{"formula": "Y4LaS5", "sg": "No. 71", "xc": "r²SCAN", "average volume per atom [A^3/atom]": 22.0}
{"formula": "VW", "sg": "P4/nmm", "xc": "r²SCAN", "average volume per atom [A^3/atom]": 14.5}
{"formula": "Nb3PuBa4O12", "sg": "No. 229", "xc": "r²SCAN", "average volume per atom [A^3/atom]": 14.8}
{"formula": "CoAs2Te2O10", "sg": "P-1", "xc": "r2SCAN+U", "average volume per atom [A^3/atom]": 11.2}
{"formula": "Zn3IrSr", "sg": "No. 12", "xc": "r²SCAN", "average volume per atom [A^3/atom]": 19.6}
{"formula": "Pb6BAs5O20", "sg": "No. 81", "xc": "r²SCAN", "average volume per atom [A^3/atom]": 15.9}
{"formula": "Zn2RaO3", "sg": "No. 139", "xc": "r²SCAN", "average volume per atom [A^3/atom]": 13.8}
{"formula": "Cs2Ge4O9", "sg": "No. 176", "xc": "r²SCAN", "average volume per atom [A^3/atom]": 15.0}
{"formula": "YOS", "sg": "No. 64", "xc": "r²SCAN", "average volume per atom [A^3/atom]": 16.6}
{"formula": "AgFr2AsS4", "sg": "No. 2", "xc": "r2SCAN+rVV10", "average volume per atom [A^3/atom]": 30.7}
{"formula": "Al2TlKI8", "sg": "No. 148", "xc": "r2SCAN+rVV10", "average volume per atom [A^3/atom]": 42.6}
{"formula": "C15H15N3O5", "sg": "No. 2", "xc": "r2SCAN+rVV10", "average volume per atom [A^3/atom]": 9.0}